Calculated properties

HSE06 gives O on S's site in free-standing monolayer SnS (puckered) (remark: such sites, shapes and spins missed their lab check) a net spin moment (charge +2) of 0.0 μB, a distance from the O atom to its nearest neighbour, Sn (charge +2) of 2.14 Å, a Bader charge of the O atom (charge +2) of -1.33 e, a net spin moment (charge +1) of 1 μB, a distance from the O atom to its nearest neighbour, Sn (charge +1) of 2.04 Å and a Bader charge of the O atom (charge +1) of -1.32 e.
RPBE-D3(0) on r2SCAN+rVV10 geometries gives a pristine free-standing h-BN monolayer with one B atom on its surface (at the landing position) a net spin moment of 1 μB.
HSE06 predicts that intralayer interstitial Se in free-standing monolayer MoSe₂ (2H phase) (remark: the same atoms are lower as another defect; may be a broken-symmetry spin state; such sites, shapes and spins missed their lab check) has a net spin moment (charge 0) of 0.0 μB and a net spin moment (charge -1) of 1 μB.
HSE06 gives S-substitutional Ag in freestanding ML 2H-WS₂ (remark: such sites, shapes and spins missed their lab check) a net spin moment (charge +1) of 0.0 μB, a distance from the Ag atom to its nearest neighbour, W (charge +1) of 2.86 Å, a Bader charge of the Ag atom (charge +1) of 0.19 e, a net spin moment (charge 0) of 1 μB, a distance from the Ag atom to its nearest neighbour, W (charge 0) of 2.82 Å and a Bader charge of the Ag atom (charge 0) of 0.17 e.
HSE06 gives a Ga vacancy decorated with 3 H near the a-Al₂O₃/a-InGa₃Zn₂O₈ heterointerface (a-InGa₃Zn₂O₈ side of interface 1, d = 2.2 Å) (remark: one site in one model) a net spin moment (charge state 0) of 0.00 μB.
HSE06 predicts that V_O defect in the interface region of a-SiO₂ on a-InGaZnO₄ (1.2 Å deep in the a-InGaZnO₄ layer measured from interface 2, bonded to 3 In) (remark: one site in one model) has a net spin moment (charge state 0) of 0.00 μB and a shortest distance across the vacancy, In-In (charge state 0) of 2.79 Å.
HSE06 gives free-standing puckered GeSe ML with In at one Ge site (remark: such sites, shapes and spins missed their lab check) a net spin moment (charge -1) of 0.0 μB, a distance from the In atom to its nearest neighbour, Se (charge -1) of 2.97 Å and a Bader charge of the In atom (charge -1) of 0.58 e.
HSE06 predicts that an O vacancy with added H near the interface of nitrided SiO2 on the polar faces of 4H-SiC (0.9 Å into the amorphous SiO2 from interface 1, the Si face, (0001), of 4H-SiC against nitrided SiO2) (remark: one site in one model) has a net spin moment (charge state -1) of 0.00 μB, a length of the H atom's shortest bond, to Si (charge state -1) of 1.465 Å and an intrinsic atomic orbital (IAO) charge of the H atom (charge state -1) of -0.19 e.
HSE06 gives near-interfacial V_In defect containing 2 added H atoms, a-HfO₂ on a-In₃GaZn₂O₈ (a-In₃GaZn₂O₈ side of interface 1, d = 3.2 Å) (remark: one site in one model) a net spin moment (charge state +2) of 1 μB and a largest Hirshfeld spin of one atom, on O (charge state +2) of 0.55 μB.
HSE06 predicts that a Si monovacancy near the interface between Si₄O₅N₂ and Si(001) (Δz = 1.8 Å into Si from interface 2, site with coordination 4 (all Si)) (remark: one site in one model) has a net spin moment (charge state +1) of 1 μB, a shortest distance across the vacancy, Si-Si (charge state +1) of 3.31 Å and a largest Hirshfeld spin of one atom, on Si (charge state +1) of 0.46 μB.
HSE06 gives Mo-substitutional Ge in freestanding ML 2H-MoTe₂ (remark: may be a broken-symmetry spin state; such sites, shapes and spins missed their lab check) a net spin moment (charge -1) of 1 μB and a net spin moment (charge -2) of 0.0 μB.
HSE06 predicts that an N dangling bond (back-bonded to two Si) near the nitrided SiO₂/Si(001) interface (a-SiO₂ side of interface 2, d = 2.0 Å) (remark: one site in one model) has a net spin moment (charge state 0) of 1 μB, a length of the N atom's shortest bond, to Si (charge state 0) of 1.725 Å, an intrinsic atomic orbital (IAO) charge of the N atom (charge state 0) of -0.80 e and a largest Hirshfeld spin of one atom, on N (charge state 0) of 0.74 μB.
HSE06 gives a near-interface N vacancy in SiO₂/Si₃N₄ (5.0 Å deep in the a-Si₃N₄ layer measured from interface 2, bonded to 3 Si) (remark: one site in one model) a net spin moment (charge state -2) of 1 μB, a shortest distance across the vacancy, Si-Si (charge state -2) of 2.37 Å and a largest Hirshfeld spin of one atom, on Si (charge state -2) of 0.21 μB.
HSE06-D3(BJ) on r2SCAN+rVV10 geometries gives one H2 molecule on free-standing graphene with a single C vacancy (in its physisorption well) (remark: the molecule can also react with the sheet) a net spin moment of 2 μB.
HSE06 predicts that Ge on Sn's site in free-standing monolayer 1T-SnS2 (remark: such sites, shapes and spins missed their lab check) has a net spin moment (charge +2) of 0.0 μB, a distance from the Ge atom to its nearest neighbour, S (charge +2) of 2.21 Å, a Bader charge of the Ge atom (charge +2) of 1.46 e, a net spin moment (charge +1) of 1 μB, a distance from the Ge atom to its nearest neighbour, S (charge +1) of 2.26 Å and a Bader charge of the Ge atom (charge +1) of 1.47 e.
HSE06 gives V_Te point defect in a suspended GaTe monolayer (remark: such sites, shapes and spins missed their lab check) a net spin moment (charge +2) of 0.0 μB, a net spin moment (charge +1) of 1 μB, a net spin moment (charge 0) of 0.0 μB, a net spin moment (charge -1) of 1 μB and a net spin moment (charge -2) of 0.0 μB.